First-principles data

## CdCoF4 (Cmmm), spins alternating (010) planes
DFT-PBEsol results
cell volume per atom: 13.3 Å³ per atom